DFT results

Calculations on Rh(C2H4)2(O2C5H7) adsorbed on Al-precovered Rh(111) at 11.4 Al nm⁻² (1.57 nm² cell, acac: acetylacetonate) with rev-vdW-DF2 (remark: the surface itself rearranges; it may split as it lands; the layer has a lower arrangement that the search missed; the search may have missed a lower arrangement of the layer) yield a net QTAIM charge on the adsorbate of -4.73 e, a Δφ on adsorption of -0.72 eV and a highest adsorbate normal-mode frequency (harmonic approximation) of 3074 cm-1.
With rev-vdW-DF2, we obtain for SiH2I on Ni/Si-terminated NiSi(111) in the presence of preadsorbed iodine (5.2 × 10¹⁴ atoms/cm²) (simulation cell of 1.16 nm² in the surface plane) (remark: an adsorbed state may be short-lived) a net QTAIM charge on the adsorbate of -0.07 e, a Δφ on adsorption of -0.07 eV and a highest adsorbate normal-mode frequency (harmonic approximation) of 2166 cm-1.
With rev-vdW-DF2, we obtain for OH(ad) on a Mo(110) slab preloaded with 2.3 acac ligands per nm² (1.75 nm² cell, acac: acetylacetonate) (remark: the layer rearranges into a lower form than its reference) a net QTAIM charge on the adsorbate of -0.65 e, a Δφ on adsorption of -0.14 eV and a highest adsorbate normal-mode frequency (harmonic approximation) of 3618 cm-1.
With rev-vdW-DF2, we obtain for SiH3SiHSiH3 adsorbed on Si-terminated MnP-type RhSi(011) (axes b < a < c) precovered with 4.4 CH2CHCH2 per nm² (simulation cell of 1.58 nm² in the surface plane) (remark: the layer rearranges into a higher form than its reference, and a lower one may exist; a pose with a barely broken bond is lower; an adsorbed state may be short-lived) a net QTAIM charge on the adsorbate of 0.26 e, a Δφ on adsorption of -0.12 eV and a highest adsorbate normal-mode frequency (harmonic approximation) of 2140 cm-1.
Calculations on ZrCp(NMe2)3 adsorbed on α-cristobalite SiO2(101) with 4.9 F per nm² (molecular adsorption, coverage 0.61 nm⁻²) with r2SCAN+rVV10 (remark: at best metastable, as a reacted form is lower in r2SCAN+rVV10) yield a net atoms-in-molecules (Bader) charge on the adsorbate of 0.05 e and a vacuum-level change caused by the adsorbate of -0.11 eV.
With rev-vdW-DF2, we obtain for cyclo[C(CH3)CH(SiI)CHCHCH] adsorbed on Sc/Si-terminated ScSi(010) (axes c < a < b) (remark: an adsorbate has partly split; some starts fell apart, so it may be short-lived) a net QTAIM charge on the adsorbate of -1.44 e, an adsorbate-induced work function change, one adsorbate per 1.16 nm² of 0.73 eV and a highest adsorbate normal-mode frequency (harmonic approximation) of 3093 cm-1.
Calculations on WF6 on GaN(0001) with one in four top Ga atoms left bare and the other three H-capped (molecular adsorption, coverage 0.95 nm⁻²) with r2SCAN+rVV10 (remark: the slab has an unscreened polarization field; a bond of the surface opens) yield a net atoms-in-molecules (Bader) charge on the adsorbate of -0.34 e and a vacuum-level change caused by the adsorbate of -0.02 eV.
Calculations on adsorbed CH on tetragonal WSi2(112) (Si termination, 4.8 F/nm² preadsorbed) (simulation cell of 1.24 nm² in the surface plane) with rev-vdW-DF2 yield a net QTAIM charge on the adsorbate of -1.69 e, a Δφ on adsorption of -0.09 eV and a highest adsorbate normal-mode frequency (harmonic approximation) of 3018 cm-1.
With rev-vdW-DF2, we obtain for HI on Cl/Ru(0001) at an Cl precoverage of 6.9 atoms/nm² (simulation cell of 1.02 nm² in the surface plane) a net QTAIM charge on the adsorbate of 0.22 e, a Δφ on adsorption of -0.40 eV and a highest adsorbate normal-mode frequency (harmonic approximation) of 2066 cm-1.
Calculations on HCOOH coadsorbed with EtCp on Ir(111) (EtCp preadsorbed at 1.9 nm⁻²) (simulation cell of 1.61 nm² in the surface plane) with rev-vdW-DF2 yield a net QTAIM charge on the adsorbate of -0.09 e, a Δφ on adsorption of 0.02 eV and a highest adsorbate normal-mode frequency (harmonic approximation) of 3005 cm-1.
Calculations on Si(OEt)4 adsorbed on θ-TaN(0001), with a full layer of NH in the places of the next N (molecular adsorption, coverage 1.12 nm⁻²) with r2SCAN+rVV10 (remark: an idealized termination) yield a net atoms-in-molecules (Bader) charge on the adsorbate of -0.02 e and a ΔΦ of -0.22 eV.
Calculations on SiH2I adsorbed on the Si-terminated (111) face of NiSi2 after preadsorption of 5.2 CH2CHCH2 species per nm² (simulation cell of 1.15 nm² in the surface plane) with rev-vdW-DF2 (remark: the surface itself rearranges; the layer has a lower arrangement that the search missed; the search may have missed a lower arrangement of the layer) yield a net QTAIM charge on the adsorbate of -0.13 e, a Δφ on adsorption of 0.37 eV and a highest adsorbate normal-mode frequency (harmonic approximation) of 2247 cm-1.
Calculations on WCl5 adsorbed on hydroxylated wurtzite ZnO(0001), with 5.6 bridging OH per nm² (coverage 0.92 per nm², intact) with r2SCAN+rVV10 (remark: the slab has an unscreened polarization field; at best metastable, as a reacted form is lower in r2SCAN+rVV10; a bond of the surface opens) yield a net atoms-in-molecules (Bader) charge on the adsorbate of -0.52 e, a vacuum-level change caused by the adsorbate of 2.39 eV and a size of the Hirshfeld-partitioned spin moment on the adsorbed species of 1.03 Bohr magnetons.
With rev-vdW-DF2, we obtain for Si2H6 adsorbed on the Si-terminated (10-12) face of TaSi2 after preadsorption of 3.9 N(CH3)2 species per nm² (simulation cell of 1.53 nm² in the surface plane) (remark: an adsorbed state may be short-lived) a net QTAIM charge on the adsorbate of 0.00 e, a Δφ on adsorption of 0.05 eV and a highest adsorbate normal-mode frequency (harmonic approximation) of 2163 cm-1.
With rev-vdW-DF2, we obtain for HF adsorbed on Al/Rh-terminated RhAl(110) precovered with 9.9 F per nm² (1.01 nm² cell) (remark: the surface itself rearranges; the layer rearranges into a lower form than its reference; the layer has a lower arrangement that the search missed; the search may have missed a lower arrangement of the layer; may include a further rebuilding of the surface) a net QTAIM charge on the adsorbate of -0.08 e, a Δφ on adsorption of -0.19 eV and a highest adsorbate normal-mode frequency (harmonic approximation) of 2011 cm-1.
Calculations on adsorbed CH3CH(CH3)NH on Al-terminated Ni2Al3(10-11) with rev-vdW-DF2 yield a net QTAIM charge on the adsorbate of -0.89 e, an adsorbate-induced work function change, one adsorbate per 1.21 nm² of -0.41 eV and a highest adsorbate normal-mode frequency (harmonic approximation) of 3274 cm-1.